Formula; Space group; Case; Method; Remark; Result
argutite (germanium oxide); -; germanium-site cobalt (Co_Ge), charge -2, spin 3/2, about D2h symmetry, nucleus: O with 2 Ge at 1.81 Å and 1 Co at 2.01 Å, 2.01 Å from the atom with the most spin, mean of 4 alike; PBEsol on HSE06 geometries; -; "isotropic ¹⁷O hyperfine coupling a -19.6 MHz; axial ¹⁷O hyperfine coupling b (A∥ = a + 2b) -3.12 MHz; quadrupole coupling eQVzz/h of ¹⁷O -6.82 MHz; net spin on the atom (in its Voronoi cell) 0.061 electrons"
ordered Hf0.5Zr0.5O2; No. 7; complex of hafnium-site tungsten and hafnium-site magnesium (W_Hf–Mg_Hf), polar orthorhombic phase, Hf and Zr in alternate (001) planes, charge +1, spin 1/2, about C1 symmetry, nucleus: O with 1 Mg at 2.10 Å, 1 Hf at 2.28 Å and 1 Zr at 2.28 Å, with the most spin; DD-PBE0 on HSE06 geometries; -; "isotropic ¹⁷O hyperfine coupling a -44.8 MHz; axial ¹⁷O hyperfine coupling b (A∥ = a + 2b) -127 MHz; quadrupole coupling eQVzz/h of ¹⁷O -14.6 MHz; net spin on the atom (in its Voronoi cell) 0.859 electrons"
rock salt magnesia; -; complex of magnesium-site titanium and magnesium-site scandium (Ti_Mg–Sc_Mg), charge +1, spin 1, about C2v symmetry, nucleus: O with 1 Sc at 2.13 Å and 5 Mg at 2.13 Å, 4.65 Å from the atom with the most spin, mean of 2 alike; HSE06; -; "isotropic ¹⁷O hyperfine coupling a -0.04 MHz; axial ¹⁷O hyperfine coupling b (A∥ = a + 2b) -0.32 MHz; quadrupole coupling eQVzz/h of ¹⁷O -0.18 MHz; field-gradient asymmetry η 0.62; net spin on the atom (in its Voronoi cell) 0.005 electrons; net p spin on the atom (in its PAW sphere) 0.002 electrons"
monoclinic hafnium dioxide; No. 14; complex of hafnium-site titanium and hafnium-site lutetium (Ti_Hf–Lu_Hf), charge +1, spin 1, about C1 symmetry, nucleus: O with 2 Hf at 2.00 to 2.13 Å and 1 Lu at 2.14 Å, 5.24 Å from the atom with the most spin; HSE06; -; "isotropic ¹⁷O hyperfine coupling a -4.78 MHz; axial ¹⁷O hyperfine coupling b (A∥ = a + 2b) -4.01 MHz; quadrupole coupling eQVzz/h of ¹⁷O -1.19 MHz; field-gradient asymmetry η 0.22; net spin on the atom (in its Voronoi cell) 0.046 electrons; net s spin on the atom (in its PAW sphere) 0.002 electrons"
monoclinic zirconium oxide; -; complex of zirconium-site silicon and oxygen-site carbon (Si_Zr–C_O), charge +1, spin 1/2, on the O site with 4 Zr at a mean 2.21 Å, about C1 symmetry, nucleus: O with 1 Si at 1.65 Å and 2 Zr at 2.13 to 2.20 Å, 2.68 Å from the atom with the most spin; r2SCAN on HSE06 geometries; "this charge is never the stable one; in a test radical the isotropic part was over 25% off the all-electron value"; "isotropic ¹⁷O hyperfine coupling a -4.80 MHz; axial ¹⁷O hyperfine coupling b (A∥ = a + 2b) -1.74 MHz"
A-lanthanum(III) oxide; -; complex of lanthanum-site aluminum and lanthanum-site aluminum (Al_La–Al_La), charge +1, spin 1/2, about C1 symmetry, nucleus: O with 4 La at 2.37 to 2.48 Å, 2.96 Å from the atom with the most spin; PBEsol on HSE06 geometries; -; "isotropic ¹⁷O hyperfine coupling a -2.76 MHz; axial ¹⁷O hyperfine coupling b (A∥ = a + 2b) -9.14 MHz; quadrupole coupling eQVzz/h of ¹⁷O -1.22 MHz; net spin on the atom (in its Voronoi cell) 0.059 electrons"
alpha-aluminium oxide; -; complex of aluminum-site hafnium and aluminum-site calcium (Hf_Al–Ca_Al), charge +2, spin 1, about C1 symmetry, nucleus: O with 4 Al at 1.87 to 2.20 Å and 1 O at 2.14 Å, with the most spin; r2SCAN on HSE06 geometries; in a test radical the isotropic part was over 25% off the all-electron value; "isotropic ¹⁷O hyperfine coupling a -39.0 MHz; axial ¹⁷O hyperfine coupling b (A∥ = a + 2b) -39.0 MHz"
HfSiO4; I41/amd; B on Si's site next to N on O's site, charge +3, spin 1/2, about C1 symmetry, nucleus: O with 1 B at 1.41 Å and 2 Hf at 2.13 to 2.34 Å, 2.58 Å from the atom with the most spin; PBEsol on HSE06 geometries; -; "isotropic ¹⁷O hyperfine coupling a 0.01 MHz; axial ¹⁷O hyperfine coupling b (A∥ = a + 2b) -2.16 MHz; quadrupole coupling eQVzz/h of ¹⁷O -4.06 MHz; net spin on the atom (in its Voronoi cell) 0.015 electrons"
wurtzite ZnO; P63mc; Rh on Zn's site, charge +1, spin 1, about C3v symmetry, nucleus: O with 3 Zn at 2.01 Å and 1 Rh at 2.07 Å, 2.07 Å from the atom with the most spin; PBEsol on HSE06 geometries; -; "isotropic ¹⁷O hyperfine coupling a -1.06 MHz; axial ¹⁷O hyperfine coupling b (A∥ = a + 2b) 1.05 MHz; quadrupole coupling eQVzz/h of ¹⁷O -3.11 MHz; net spin on the atom (in its Voronoi cell) 0.007 electrons"
β-gallia; -; gallium-site manganese (Mn_Ga), charge -1, spin 5/2, on the Ga site with 6 O at a mean 2.00 Å, about Cs symmetry, nucleus: O with 2 Ga at 1.80 to 1.89 Å and 1 Mn at 2.09 Å, 2.09 Å from the atom with the most spin, mean of 2 alike; HSE06; -; "isotropic ¹⁷O hyperfine coupling a -8.44 MHz; axial ¹⁷O hyperfine coupling b (A∥ = a + 2b) -1.10 MHz; quadrupole coupling eQVzz/h of ¹⁷O -4.81 MHz; field-gradient asymmetry η 0.63; net spin on the atom (in its Voronoi cell) 0.060 electrons; net s spin on the atom (in its PAW sphere) 0.004 electrons"
rutile (titania); -; titanium-site molybdenum (Mo_Ti), charge +1, spin 1/2, about Cs symmetry, nucleus: O with 2 Ti at 1.95 to 2.01 Å and 1 Mo at 1.98 Å, 1.98 Å from the atom with the most spin, mean of 2 alike; PBEsol on HSE06 geometries; its structure isn't quite that of the measured centre; "isotropic ¹⁷O hyperfine coupling a 2.68 MHz; axial ¹⁷O hyperfine coupling b (A∥ = a + 2b) -5.91 MHz; quadrupole coupling eQVzz/h of ¹⁷O -1.44 MHz; net spin on the atom (in its Voronoi cell) 0.040 electrons"
tetragonal strontium titanium oxide; -; titanium-site chromium (Cr_Ti), charge 0, spin 1, about C1 symmetry, nucleus: O with 1 Ti at 1.89 Å, 1 Cr at 2.01 Å and 2 Sr at 2.65 to 2.67 Å, 2.01 Å from the atom with the most spin; HSE06; some of the distortion may be the host's own; "isotropic ¹⁷O hyperfine coupling a 1.83 MHz; axial ¹⁷O hyperfine coupling b (A∥ = a + 2b) -1.52 MHz; quadrupole coupling eQVzz/h of ¹⁷O -2.34 MHz; field-gradient asymmetry η 0.13; net spin on the atom (in its Voronoi cell) 0.001 electrons; net s spin on the atom (in its PAW sphere) -0.001 electrons"